Simulation summary

## non-crystalline In–Ga–Zn oxide with [In]:[Ga]:[Zn] = 1:1:2, O atom (bonded to 2 In and 1 Zn; to 2 In and 2 Zn without the defect; 2.60 Å from the defect) at interstitial H (charge -1; as a hydroxyl; nearest metals Zn at 2.3 Å, Zn at 2.4 Å, In at 2.5 Å, Zn at 2.8 Å and Zn at 3.1 Å)
HSE06 on r²SCAN geometries results
remark: such values missed their lab check; a learned potential made the glass; metals trap two of the electrons, and in HSE06 such forms are almost never as stable as charge +1; the sign means little, as η is near 1
C_Q(¹⁷O): -4.08 MHz

## amorphous In-Ga oxide (In:Ga = 1:1), O atom (bonded to 1 In and 2 Ga; 2.74 Å from the defect) (the lower in coupling of 2 such) at an O vacancy (charge 0; the missing O was bonded to 1 In and 2 Ga; nearest metals Ga at 1.5 Å, Ga at 1.6 Å, In at 2.3 Å, In at 3.5 Å and Ga at 3.6 Å)
HSE06 on r²SCAN geometries results
remark: such values missed their lab check; a learned potential made the glass; includes a lasting rearrangement of the glass
C_Q(¹⁷O): 4.37 MHz

## amorphous InGaZnO4 of low density (5.24 g/cm³), O atom (bonded to 1 In and 2 Ga at 1.85 to 2.18 Å), defect-free, quenched sample 4
r²SCAN with semicore states results
remark: such values missed their lab check; a learned potential made the glass
C_Q(¹⁷O): 6.18 MHz

## amorphous In-Zn oxide (In:Zn = 2:1), O atom (bonded to 1 In and 3 Zn at 1.93 to 2.45 Å), defect-free, quenched sample 1
HSE06 on r²SCAN geometries results
remark: such values missed their lab check; a learned potential made the glass
C_Q(¹⁷O): -1.60 MHz

## amorphous In-Ga-Zn oxide (In:Ga:Zn = 4:2:3), O atom (bonded to 3 In and 1 Zn; 2.97 Å from the defect) at an O vacancy holding one H (charge -1; as H on metal; the missing O was bonded to 1 In, 1 Ga and 2 Zn; nearest metals Zn at 1.6 Å, In at 2.0 Å, In at 2.2 Å, Zn at 2.3 Å and Ga at 3.0 Å)
r2SCAN results
remark: such values missed their lab check; a learned potential made the glass; it may ionize in a larger cell; metals trap two of the electrons, and in HSE06 such forms are almost never as stable as charge +1
C_Q(¹⁷O): 2.86 MHz
η_Q: 0.44

## non-crystalline In–Ga–Zn oxide with [In]:[Ga]:[Zn] = 2:1:3, O atom (bonded to 2 Ga and 2 Zn; 2.80 Å from the defect) at interstitial H (charge +1; as a hydroxyl; nearest metals Zn at 2.3 Å, In at 2.3 Å, Zn at 2.4 Å, Ga at 2.7 Å and Zn at 3.0 Å)
LAK on r²SCAN geometries results
remark: such values missed their lab check; a learned potential made the glass
C_Q(¹⁷O): 2.15 MHz

## amorphous Ga2O3, O atom (bonded to 4 Ga; 2.67 Å from the defect) at an O vacancy holding one H (charge +1; as H on metal; the missing O was bonded to 3 Ga; nearest metals Ga at 1.7 Å, Ga at 2.0 Å, Ga at 2.0 Å, Ga at 2.9 Å and Ga at 3.1 Å)
HSE06 on r²SCAN geometries results
remark: such values missed their lab check; a learned potential made the glass
C_Q(¹⁷O): 3.77 MHz

## amorphous indium-gallium oxide (1:2 In:Ga), O atom (bonded to 2 In and 1 Ga; 3.50 Å from the defect) at interstitial H (charge +1; as a hydroxyl; nearest metals Ga at 2.5 Å, In at 2.6 Å, In at 2.6 Å, In at 2.9 Å and In at 2.9 Å)
HSE06 on r²SCAN geometries results
remark: such values missed their lab check; a learned potential made the glass; includes a lasting rearrangement of the glass
C_Q(¹⁷O): 5.54 MHz

## amorphous Ga-Zn oxide (Ga:Zn = 2:1), O atom (bonded to 1 Ga and 3 Zn; 3.87 Å from the defect) at an O vacancy holding two H (charge +2; as one H on metal and a hydroxyl; the missing O was bonded to 3 Ga; nearest metals Ga at 1.6 Å, Ga at 2.0 Å, Ga at 2.7 Å, Ga at 3.4 Å and Ga at 3.4 Å)
LAK on r²SCAN geometries results
remark: such values missed their lab check; a learned potential made the glass; includes a lasting rearrangement of the glass
C_Q(¹⁷O): 4.38 MHz

## non-crystalline In–Ga–Zn oxide with [In]:[Ga]:[Zn] = 2:1:1, O atom (bonded to 1 In, 1 Ga and 2 Zn; 3.04 Å from the defect) at an O vacancy holding two H (charge 0; as two H on metals; the missing O was bonded to 1 In, 1 Ga and 1 Zn; nearest metals Zn at 1.5 Å, Ga at 2.0 Å, In at 2.2 Å, Ga at 2.8 Å and Zn at 3.7 Å)
LAK on r²SCAN geometries results
remark: such values missed their lab check; a learned potential made the glass
C_Q(¹⁷O): -2.30 MHz

## amorphous indium-zinc oxide (1:3 In:Zn), O atom (bonded to 1 In and 4 Zn; to 1 In and 3 Zn without the defect; 3.77 Å from the defect) at an O vacancy holding one H (charge +1; as H on metal; the missing O was bonded to 2 In and 2 Zn; nearest metals In at 2.1 Å, Zn at 2.2 Å, In at 2.5 Å, Zn at 2.7 Å and Zn at 2.7 Å)
HSE06 on r²SCAN geometries results
remark: such values missed their lab check; a learned potential made the glass
C_Q(¹⁷O): 3.75 MHz

## amorphous indium-zinc oxide (1:2 In:Zn), O atom (bonded to 1 In and 3 Zn; 3.30 Å from the defect) at interstitial H (charge +1; as a hydroxyl; nearest metals Zn at 2.3 Å, In at 2.6 Å, In at 2.8 Å, In at 2.9 Å and Zn at 3.2 Å)
r2SCAN results
remark: such values missed their lab check; a learned potential made the glass
C_Q(¹⁷O): 2.10 MHz
η_Q: 0.37

## amorphous indium-zinc oxide (1:1 In:Zn), O atom (bonded to 1 In and 3 Zn; 3.10 Å from the defect) at an O vacancy holding one H (charge +1; as H on metal; the missing O was bonded to 1 In and 3 Zn; nearest metals Zn at 1.9 Å, Zn at 2.0 Å, Zn at 2.2 Å, In at 2.4 Å and Zn at 3.0 Å)
LAK on r²SCAN geometries results
remark: such values missed their lab check; a learned potential made the glass
C_Q(¹⁷O): 2.38 MHz

## non-crystalline In–Ga–Zn oxide with [In]:[Ga]:[Zn] = 2:3:1, O atom (neighbours Ga at 1.90 Å (which has 3 O), Ga at 1.93 Å (5 O), In at 2.32 Å (3 O), In at 2.33 Å (5 O); 2.24 Å from the defect) at an O vacancy holding one H (charge -1; as H on metal; the missing O was bonded to 2 In and 1 Ga; nearest metals Ga at 1.8 Å, In at 2.2 Å, In at 2.2 Å, Ga at 3.4 Å and In at 3.5 Å)
HSE06 on r²SCAN geometries results
remark: such values missed their lab check; a learned potential made the glass; it may ionize in a larger cell; metals trap two of the electrons, and in HSE06 such forms are almost never as stable as charge +1; includes a lasting rearrangement of the glass
C_Q(¹⁷O): 3.04 MHz
η_Q: 0.11

## non-crystalline In–Ga–Zn oxide with [In]:[Ga]:[Zn] = 1:3:2, O atom (bonded to 2 Ga and 2 Zn; 3.82 Å from the defect) at interstitial H (charge -1; as H on metal; nearest metals Zn at 1.7 Å, Zn at 1.7 Å, Zn at 2.4 Å, Zn at 3.1 Å and In at 3.1 Å)
HSE06 on r²SCAN geometries results
remark: such values missed their lab check; a learned potential made the glass; usually not the lowest form at this charge; the sign means little, as η is near 1
C_Q(¹⁷O): -2.27 MHz

## non-crystalline In–Ga–Zn oxide with [In]:[Ga]:[Zn] = 1:4:1, O atom (bonded to 3 Ga; 2.83 Å from the defect) at an O vacancy holding one H (charge +1; as H on metal; the missing O was bonded to 3 Ga; nearest metals Ga at 1.8 Å, Ga at 2.0 Å, Ga at 2.1 Å, Ga at 2.8 Å and Ga at 3.4 Å)
r2SCAN results
remark: such values missed their lab check; a learned potential made the glass
C_Q(¹⁷O): 4.79 MHz
η_Q: 0.60

## amorphous gallium-zinc oxide (1:1 Ga:Zn), O atom (bonded to 2 Ga and 1 Zn; to 2 Ga and 2 Zn without the defect; 2.82 Å from the defect) at an O vacancy (charge 0; the missing O was bonded to 1 Ga and 3 Zn; nearest metals Zn at 1.5 Å, Ga at 1.7 Å, Zn at 1.8 Å, Zn at 2.5 Å and Ga at 3.3 Å)
r2SCAN results
remark: such values missed their lab check; a learned potential made the glass
C_Q(¹⁷O): 3.55 MHz
η_Q: 0.46

## amorphous indium-gallium oxide (1:5 In:Ga), O atom (bonded to 1 In and 2 Ga; 2.79 Å from the defect) at interstitial H (charge -1; as H on metal; nearest metals Ga at 1.6 Å, Ga at 2.0 Å, Ga at 2.4 Å, In at 3.1 Å and Ga at 3.2 Å)
r2SCAN results
remark: such values missed their lab check; a learned potential made the glass; usually not the lowest form at this charge; the sign means little, as η is near 1
C_Q(¹⁷O): 5.07 MHz
η_Q: 0.90

## non-crystalline In–Ga–Zn oxide with [In]:[Ga]:[Zn] = 1:3:6, O atom (bonded to 1 In, 1 Ga and 2 Zn; to 1 In, 1 Ga and 1 Zn without the defect; 3.45 Å from the defect) at interstitial H (charge +1; as a hydroxyl; nearest metals Zn at 2.5 Å, Zn at 2.5 Å, Zn at 2.5 Å, In at 2.6 Å and Zn at 3.1 Å)
r2SCAN results
remark: such values missed their lab check; a learned potential made the glass
C_Q(¹⁷O): 3.86 MHz
η_Q: 0.76

## non-crystalline In–Ga–Zn oxide with [In]:[Ga]:[Zn] = 2:1:2, O atom (bonded to 2 Ga and 2 Zn at 1.83 to 2.24 Å), defect-free quenched configuration #3
HSE06 on r²SCAN geometries results
remark: such values missed their lab check; a learned potential made the glass
C_Q(¹⁷O): 4.80 MHz

## amorphous indium-zinc oxide (1:5 In:Zn), O atom (bonded to 1 In and 3 Zn; 3.02 Å from the defect) at interstitial H (charge +1; as a hydroxyl; nearest metals Zn at 2.5 Å, Zn at 2.5 Å, Zn at 2.6 Å, Zn at 2.7 Å and Zn at 2.8 Å)
HSE06 on r²SCAN geometries results
remark: such values missed their lab check; a learned potential made the glass; includes a lasting rearrangement of the glass; the sign means little, as η is near 1
C_Q(¹⁷O): 2.38 MHz

## amorphous In-Ga-Zn oxide (In:Ga:Zn = 3:1:2), O atom (bonded to 1 In and 2 Zn; 1.86 Å from the defect) at interstitial H (charge -1; as a hydroxyl; nearest metals Zn at 2.4 Å, Zn at 2.4 Å, Zn at 2.6 Å, In at 2.6 Å and In at 2.7 Å)
LAK on r²SCAN geometries results
remark: such values missed their lab check; a learned potential made the glass; it may ionize in a larger cell; metals trap two of the electrons, and in HSE06 such forms are almost never as stable as charge +1
C_Q(¹⁷O): 4.03 MHz

## amorphous gallium-zinc oxide (5:1 Ga:Zn), O atom (bonded to 3 Ga at 1.88 to 1.92 Å), defect-free quenched configuration #1
HSE06 on r²SCAN geometries results
remark: such values missed their lab check; a learned potential made the glass
C_Q(¹⁷O): 5.73 MHz

## non-crystalline In–Ga–Zn oxide with [In]:[Ga]:[Zn] = 5:1:6, O atom (bonded to 3 In and 1 Zn at 2.01 to 2.32 Å), defect-free quenched configuration #4
r2SCAN results
remark: such values missed their lab check; a learned potential made the glass
C_Q(¹⁷O): 3.81 MHz
η_Q: 0.52

## non-crystalline In–Ga–Zn oxide with [In]:[Ga]:[Zn] = 2:2:1, O atom (bonded to 1 In, 2 Ga and 1 Zn; 2.52 Å from the defect) at interstitial H (charge +1; as a hydroxyl; nearest metals Ga at 2.4 Å, In at 2.5 Å, Ga at 2.5 Å, Zn at 2.6 Å and Ga at 2.9 Å)
HSE06 on r²SCAN geometries results
remark: such values missed their lab check; a learned potential made the glass
C_Q(¹⁷O): -3.31 MHz

## amorphous In2O3, O atom (bonded to 3 In; 2.84 Å from the defect) at interstitial H (charge +1; as a hydroxyl; nearest metals In at 2.6 Å, In at 2.6 Å, In at 2.8 Å, In at 2.8 Å and In at 3.5 Å)
r2SCAN results
remark: such values missed their lab check; a learned potential made the glass
C_Q(¹⁷O): 4.03 MHz
η_Q: 0.32

## amorphous indium-gallium oxide (3:1 In:Ga), O atom (neighbours Ga at 1.84 Å (which has 4 O), In at 2.11 Å (5 O), In at 2.21 Å (6 O); 2.57 Å from the defect) at an O vacancy (charge 0; the missing O was bonded to 2 In and 2 Ga; nearest metals Ga at 1.8 Å, In at 1.9 Å, Ga at 2.2 Å, In at 2.7 Å and Ga at 3.3 Å)
r2SCAN results
remark: such values missed their lab check; a learned potential made the glass; it may ionize in a larger cell
C_Q(¹⁷O): 5.26 MHz
η_Q: 0.14

## non-crystalline In–Ga–Zn oxide with [In]:[Ga]:[Zn] = 1:2:1, O atom (bonded to 2 In and 1 Ga at 1.79 to 2.20 Å), defect-free quenched configuration #1
HSE06 on r²SCAN geometries results
remark: such values missed their lab check; a learned potential made the glass
C_Q(¹⁷O): 5.79 MHz

## amorphous indium-gallium oxide (2:1 In:Ga), O atom (bonded to 3 In and 1 Ga; 3.59 Å from the defect) at an O vacancy (charge +2; the missing O was bonded to 1 In and 2 Ga; nearest metals Ga at 2.3 Å, Ga at 2.4 Å, In at 2.4 Å, Ga at 3.1 Å and Ga at 3.1 Å)
r2SCAN results
remark: such values missed their lab check; a learned potential made the glass; the structure isn't a minimum in HSE06; includes a lasting rearrangement of the glass
C_Q(¹⁷O): 3.07 MHz
η_Q: 0.35

## non-crystalline In–Ga–Zn oxide with [In]:[Ga]:[Zn] = 3:1:1, O atom (neighbours Zn at 1.90 Å (which has 4 O), Zn at 1.91 Å (5 O), In at 2.01 Å (4 O); 1.8 Å from the defect) at an O vacancy holding one H (charge -1; as H on metal; the missing O was bonded to 2 In and 2 Zn; nearest metals Ga at 1.6 Å, In at 1.6 Å, Zn at 2.1 Å, Ga at 3.2 Å and Zn at 3.4 Å)
LAK on r²SCAN geometries results
remark: such values missed their lab check; a learned potential made the glass; it may ionize in a larger cell; metals trap two of the electrons, and in HSE06 such forms are almost never as stable as charge +1
C_Q(¹⁷O): 5.04 MHz
η_Q: 0.17

## non-crystalline In–Ga–Zn oxide with [In]:[Ga]:[Zn] = 5:1:3, O atom (bonded to 2 In and 1 Ga at 1.86 to 2.24 Å), defect-free quenched configuration #2
LAK on r²SCAN geometries results
remark: such values missed their lab check; a learned potential made the glass
C_Q(¹⁷O): 4.05 MHz

## non-crystalline In–Ga–Zn oxide with [In]:[Ga]:[Zn] = 1:1:4, O atom (bonded to 1 In and 3 Zn; 3.41 Å from the defect) at an O vacancy (charge 0; the missing O was bonded to 4 Zn; nearest metals Zn at 1.7 Å, Zn at 1.9 Å, Zn at 1.9 Å, Zn at 3.0 Å and In at 3.4 Å)
r2SCAN results
remark: such values missed their lab check; a learned potential made the glass; the sign means little, as η is near 1
C_Q(¹⁷O): -2.93 MHz
η_Q: 0.99